DFT results

Task: estimate the DFT-HSE06 result for N on O's site next to Na on Mg's site in MgO (space group Fm-3m) (charge +1, spin 1/2, about Cs symmetry, nucleus: Mg with 5 O at 1.92 to 2.17 Å and 1 N at 1.96 Å, 1.96 Å from the atom with the most spin) (remark: this charge is never the stable one).
Answer: ²⁵Mg NQCC 12.5 MHz, η 0.57, net unpaired spin inside the atomic Voronoi polyhedron -0.003 electrons, net s-electron spin within the atom's projector augmented-wave sphere -0.001 electrons, p-projected spin magnetization within the atom's PAW sphere -0.002 electrons and d-projected spin magnetization within the atom's PAW sphere -0.001 electrons